Simulation summary

compound	system	functional	remark	result
initially bare cubic TaN(100), then modified (N replaced by O: 5.2 per nm²)	recoil ejection of N from the surface, N recoil perpendicular to and away from the surface, site 2.38 Å below the outermost atom, 4 N–Ta surface bonds, cell area 0.77 nm², 0 K	PBEsol on r²SCAN geometries	not checked against measurements	neutral N removal energy at frozen geometry 9.30 eV
bare β-Mo2N(001)	recoil ejection of N from the surface, T = 0 K, cell area A = 1.44 nm², outward recoil ⊥ surface, outermost N bound to 5 substrate Mo atoms	r2SCAN	not checked against measurements	neutral N removal energy at frozen geometry 8.26 eV
bare Pt(110) slab	recoil ejection of Pt from the surface, outward kick perpendicular to the surface on the top-layer Pt that is the highest atom, 7 Pt-Pt surface bonds, 0.87 nm² supercell at 0 K	PBEsol on r²SCAN geometries	the same calculation in r2SCAN missed its lab check on differences between elements' cohesive energies	neutral Pt removal energy at frozen geometry 6.95 eV
OH-terminated a-InGaZnO4, reconstructed, with 5.2 Br/nm² substituted for OH	recoil ejection of GaBr from the surface, kick along the outward normal to the group GaBr as a whole with ligands that it shared with its neighbours, which has 4 Ga-O and 1 Br-In bonds to the surface and whose Ga lies 2.33 Å below the highest atom, 1.16 nm² cell at 0 K	r²SCAN+rVV10 on r²SCAN geometries	not checked against measurements; a learned potential made the glass	frozen-fragment dissociation energy for loss of neutral GaBr 9.84 eV
H-terminated Si0.5Ge0.5(100)-(2×1), one H per dimer atom, with added O at 6.5 nm⁻²	recoil ejection of SiO from the surface, SiO (bridging ligands included) kicked normal to and out of the surface, 1 Si-Ge, 2 Si-O and 1 O-Si bonds to the surface, Si lying 2.45 Å below the top atom, 1.22 nm² lateral cell, 0 K	r2SCAN	not checked against measurements	frozen-fragment dissociation energy for loss of neutral SiO 12.45 eV
OH,H-passivated AlN(10-10) (1 OH per outermost Al, 1 H per outermost N)	recoil ejection of N from the surface, N recoil perpendicular to and away from the surface, site 3.08 Å below the outermost atom, 4 N–Al surface bonds, cell area 0.93 nm², 0 K	r2SCAN	not checked against measurements	neutral N removal energy at frozen geometry 11.76 eV
H/Si(100)-(2×1) (1 H per dimer atom) + HF (1.7 nm⁻²)	recoil ejection of H from the surface, T = 0 K, cell area A = 1.18 nm², outward recoil ⊥ surface, outermost H bound to 1 surface Si	r²SCAN+rVV10 on r²SCAN geometries	the same calculation in r2SCAN missed its lab check on differences between elements' cohesive energies	neutral H removal energy at frozen geometry 3.52 eV
TiN(100) with each replaced N exchanged for 3 F, 5.6 per nm², starting from the bare surface	recoil ejection of TiF from the surface, kick along the outward surface normal applied to TiF as a unit, 1 Ti-N and 3 Ti-F surface bonds, Ti 0.74 Å beneath the topmost atom, 0.71 nm² supercell, T = 0 K	r²SCAN+rVV10 on r²SCAN geometries	not checked against measurements	frozen-fragment dissociation energy for loss of neutral TiF 8.73 eV
rearranged amorphous Si3N4 with NH2 and NH, then modified by adding 0.9 HF per nm²	recoil ejection of SiF from the surface, whole SiF group kicked along the outward surface normal, 3 Si–N bonds to the surface, group's Si atom 2.60 Å below the topmost atom, 1.16 nm² cell, 0 K	r2SCAN	not checked against measurements; a learned potential made the glass	frozen-fragment dissociation energy for loss of neutral SiF 12.66 eV
initially bare Cu(110), then modified (added N: 2.8 per nm²)	recoil ejection of N from the surface, kick along the outward normal to the N atom, which has 4 N-Cu bonds to the surface and lies 0.02 Å below the highest atom, 0.72 nm² cell at 0 K	PBEsol on r²SCAN geometries	the same calculation in r2SCAN missed its lab check on differences between elements' cohesive energies	neutral N removal energy at frozen geometry 5.50 eV
amorphous HfO2 with 6.7 OH per nm², then modified (OH replaced by Br: 0.8 per nm²)	recoil ejection of HfBr from the surface, kick along the outward normal to the group HfBr as a whole, which has 6 Hf-O bonds to the surface and whose Hf lies 2.37 Å below the highest atom, 1.19 nm² cell at 0 K	r²SCAN+rVV10 on r²SCAN geometries	not checked against measurements; a learned potential made the glass	frozen-fragment dissociation energy for loss of neutral HfBr 21.30 eV
initially bare Mo(110), then modified (added F: 3.6 per nm²)	recoil ejection of MoF from the surface, kick along the outward normal to the group MoF as a whole with ligands that it shared with its neighbours, which has 10 Mo-Mo and 2 F-Mo bonds to the surface and whose Mo lies 1.43 Å below the highest atom, 0.84 nm² cell at 0 K	r2SCAN	this method missed its lab check on differences between elements' cohesive energies	frozen-fragment dissociation energy for loss of neutral MoF 8.88 eV
α-quartz SiO2(0001), initially bare and closed by siloxane bridges, with 0.7 HF per nm² added	recoil ejection of SiF from the surface, whole SiF group kicked along the outward surface normal, 3 Si–O bonds to the surface, group's Si atom 1.52 Å below the topmost atom, 1.44 nm² cell, 0 K	r²SCAN+rVV10 on r²SCAN geometries	not checked against measurements	frozen-fragment dissociation energy for loss of neutral SiF 16.15 eV
aluminum (111) (clean starting surface, added chlorine coverage 7.3 nm⁻²)	recoil ejection of AlCl from the surface, kick along the outward normal to the group fragment of 1 Al and 1 Cl as a whole with ligands that it shared with its neighbours, which has 8 Al-Al and 1 Cl-Al bonds to the surface and whose Al lies 5.72 Å below the highest atom, 0.83 nm² cell at 0 K	r2SCAN	this method missed its lab check on differences between elements' cohesive energies	frozen-atom removal energy (to take neutral fragment of 1 Al and 1 Cl far away with every atom frozen) 2.63 eV
p(2×2)-reconstructed Ge(100) slab (initially adsorbate-free, tilted dimers) with HCl added at an areal density of 3.1 nm⁻²	recoil ejection of H from the surface, H coordinated to 1 Ge of the surface, topmost atom 0.52 Å higher, H kicked straight out along the normal, lateral cell area 1.28 nm², 0 K	RPBE on r²SCAN geometries	the same calculation in r2SCAN missed its lab check on differences between elements' cohesive energies	neutral H removal energy at frozen geometry 2.94 eV
monolayer of MoS2, then modified (added H: 1.4 per nm²)	recoil ejection of SH from the surface, kick along the outward normal to the group SH as a whole, which has 3 S-Mo bonds to the surface and whose S lies 1.06 Å below the highest atom, 1.40 nm² cell at 0 K	PBEsol on r²SCAN geometries	not checked against measurements	frozen-fragment dissociation energy for loss of neutral SH 3.66 eV
OH-terminated a-Al2O3, reconstructed, with 5.4 F/nm² substituted for OH	recoil ejection of AlF from the surface, kick along the outward surface normal applied to AlF as a unit, 2 Al-O and 2 Al-F surface bonds, Al 1.39 Å beneath the topmost atom, 1.11 nm² supercell, T = 0 K	PBEsol on r²SCAN geometries	not checked against measurements; a learned potential made the glass	frozen-fragment dissociation energy for loss of neutral AlF 12.01 eV
monoclinic ZrO2(-111), starting from the bare surface, with 2 F put in place of O at 3.0 per nm²	recoil ejection of Zr from the surface, outward normal kick, Zr site with 4 Zr-O and 3 Zr-F bonds to the surface, 1.76 Å down from the uppermost atom, 1.33 nm² surface cell at 0 K	RPBE on r²SCAN geometries	not checked against measurements; the free atom's calculated spin isn't the real one's	neutral Zr removal energy at frozen geometry 22.92 eV
fluorinated bixbyite In2O3(111), with 3.4 bridging F per nm²	recoil ejection of O from the surface, kick along the outward normal to the O atom, which has 4 O-In bonds to the surface and lies 1.83 Å below the highest atom, 1.78 nm² cell at 0 K	RPBE on r²SCAN geometries	not checked against measurements	neutral O removal energy at frozen geometry 5.69 eV
initially bare NiAl(110), then modified (added Cl: 8.7 per nm²)	recoil ejection of Cl from the surface, kick along the outward normal to the Cl atom, which has 1 Cl-Ni and 2 Cl-Al bonds to the surface and is outermost, 0.92 nm² cell at 0 K	r2SCAN	not checked against measurements	neutral Cl removal energy at frozen geometry 3.59 eV
clean (100) surface of VN	recoil ejection of V from the surface, V recoil perpendicular to and away from the surface, site 0.33 Å below the outermost atom, 5 V–N surface bonds, cell area 0.67 nm², 0 K	PBEsol on r²SCAN geometries	not checked against measurements; the free atom's calculated spin isn't the real one's	neutral V removal energy at frozen geometry 9.32 eV
tungsten (110) (clean starting surface, added chlorine coverage 14.2 nm⁻²)	recoil ejection of Cl from the surface, T = 0 K, cell area A = 0.85 nm², outward recoil ⊥ surface, outermost Cl bound to 1 surface W	r²SCAN+rVV10 on r²SCAN geometries	the same calculation in r2SCAN missed its lab check on differences between elements' cohesive energies	neutral Cl removal energy at frozen geometry 4.10 eV
4H-SiC(0001), with one H on each top Si atom	recoil ejection of C from the surface, kick along the outward normal to the C atom, which has 4 C-Si bonds to the surface and lies 2.10 Å below the highest atom, 0.98 nm² cell at 0 K	r²SCAN+rVV10 on r²SCAN geometries	not checked against measurements	neutral C removal energy at frozen geometry 13.32 eV